DFT results

With r²SCAN+SOC, we obtain for V$_4$TaC$_5$ (space group I4/m) an E$_{form}$ of -0.59 eV atom⁻¹.
Calculations on ordered In$_{0.5}$Ga$_{0.5}$P$_{0.25}$As$_{0.25}$Sb$_{0.5}$ (space group Amm2) with MS1 yield an E$_{form}$ of -0.16 eV atom⁻¹.
Calculations on Rh$_7$Tl (space group Fm$\bar{3}$m) with r²SCAN yield an E$_{form}$ of 0.10 eV atom⁻¹.
Calculations on Al3BN3Sb (space group Amm2) with r²SCAN yield an E$_{form}$ of -0.67 eV atom⁻¹.
With SevenNet-l3i5 (machine-learned potential), we obtain for Ac$_2$SeTeBr$_2$ (space group P$\bar{3}$m1) an E$_{form}$ of -1.77 eV atom⁻¹.
With r²SCAN, we obtain for LiNbRuSi (space group F$\bar{4}$3m) an E$_{form}$ of -0.57 eV atom⁻¹.
Calculations on Ge$_2$H$_6$O$_2$S (space group Cmcm) with r²SCAN+D3(BJ) yield an E$_{form}$ of -0.19 eV atom⁻¹.
Calculations on SrRbCl₃ (space group P4/mbm) with GGA-PBEsol yield an E$_{form}$ of -2.32 eV atom⁻¹.